DFT results

Within PET-MAD-S 1.6 (machine-learned potential), Zr2NiSi (P-1, no. 2) is found to have a cell volume per atom of 17.5 A^3/atom. Within rVV10, CrFe5Pd2 (I4/mmm, no. 139) (using the CrFe5Cu2 cell parameters) (remark: doubtful) is found to have a net magnetic moment μ of 0.83 Bohr magnetons per atom. InGaAl3Sb5 (R3m, no. 160) (R3m ordering, 21% unlike pairs) was studied in r²SCAN, where its me* equals 0.07 mₑ. Ti3MoAl2 (P-3m1, no. 164) (+0.75% [0001] uniaxial strain) was studied in MS-B86bl (remark: doubtful: the average over energy may be far from the value at the Fermi level itself, and can even change the other way), where its density of states N(E) averaged over approximately EF ± 0.2 eV equals 0.411 states/eV per atom. LaSm3N4 (Pm-3m) (-1.2% uniaxial strain along [110]) was studied in r²SCAN, where its net magnetic moment μ equals 1.88 Bohr magnetons per atom. CaCu2SiSe3Te (Amm2, no. 38) (Cm ordering, 41% unlike pairs) was studied in PET-MAD-S 1.6 (machine-learned potential), where its formation energy per atom equals -0.72 eV atom⁻¹. Ca2Ir4CdSi3 (P-4m2, no. 115) was studied in r²SCAN, where its D_calc equals 9.869 g/cm3, its mean nearest-neighbour distance equals 2.561 Å, its lattice parameter a equals 4.149 Å, its c-axis lattice parameter equals 10.22 Å and its average of the 4 shortest interatomic distances from the Cd site equals 2.584 Å. δ-tungsten mononitride (P-6m2, no. 187) was studied in rev-vdW-DF2, where its density of states N(E) averaged over approximately EF ± 0.2 eV equals 0.515 states/eV per atom and its average vF equals 7.046 10⁵ m/s. Ta2Cd (Fmmm) was studied in GGA-PBEsol, where its bulk modulus equals 159 GPa. MgCdGe2As4 (P1, no. 1) was studied in r²SCAN, where its formation energy per atom equals -0.26 eV atom⁻¹. Within PET-OMat-S (machine-learned potential), PbMgSe2 (P4/mmm, no. 123) is found to have a bulk modulus of 54 GPa. Within GGA-PBEsol, MgZr2ScRu2 (I4mm, no. 107) is found to have a density of states N(E) averaged over approximately EF ± 0.4 eV of 0.667 states/eV per atom. BaOsGeO6 (P312, no. 149) was studied in HSE06, where its cell volume per atom equals 14.5 A^3/atom. LaNi (Cmcm, no. 63) (biaxial ε∥ = -2%, (001) plane) was studied in CHGNet 0.3.0 (machine-learned potential), where its strain energy per atom equals 1.741 meV per atom and its ⟨σ∥⟩ (tension positive) equals -0.606 GPa. ZrAgSb (Pnma) was studied in PET-OMat-S (machine-learned potential), where its formation energy per atom equals -0.31 eV atom⁻¹. Within GGA-PBEsol, W4Ru2CoCu (Amm2, no. 38) is found to have a calculated VBM–CBM gap of 0.00 eV. A free-standing 2D crystal of NbSe2Cl2 (uniaxial strain of -1% in the sheet plane, transverse to the shortest primitive vector) was studied in HSE12, where its me* equals 1.22 mₑ. DyCuPb (P63mc) was studied in PET-OMat-S (machine-learned potential), where its cell volume per atom equals 22.6 A^3/atom. URh2Si2 (Fmmm) (+2.25% biaxial strain in the (110) plane, other dimensions held) was studied in r²SCAN, where its density of states N(E) averaged over approximately EF ± 0.4 eV equals 0.593 states/eV per atom and its max. atomic spin moment ms equals 2.344 Bohr magnetons. In experiments on unstrained URh2Si2 (ThCr2Si2 type, I4/mmm), the ordered moment is 2 μB (for U). Within MACE-MPA-0 (machine-learned potential), CrMoRu6 (P-6m2, no. 187) is found to have a cell volume per atom of 14.0 A^3/atom. ScO2 (C2/m) (+2.4% biaxial strain in the (001) plane) was studied in HSE06 (remark: doubtful: two programs disagree under PBEsol), where its strain energy per atom equals 11.19 meV per atom. Within r²SCAN+D3(BJ), C4F12O5Sb2 (C2/c, no. 15) (under an applied pressure of 2 GPa) is found to have a lattice parameter a of 12.07 Å, a b-axis length of 13.15 Å, a c-axis lattice parameter of 8.581 Å, a D_calc of 3.514 g/cm3, a mean nearest-neighbour distance of 1.518 Å and a minimum first-shell coordination distance d_min of C of 1.252 Å. Pb3SeO6 (R-3, no. 148) (using the Ba3SeO6 cell parameters) was studied in HSE06, where its me* equals 0.49 mₑ. Within HSE06, Sr2Pd2TeSeO12 (C2) is found to have a me* of 2.37 mₑ.